Simulation summary

We ran r2SCAN on monoclinic Rb$_{3}$Bi$_{3}$Te$_{2}$SSe$_{3}$ (Cm) and found that its E$_{form}$ is -0.8 eV/atom.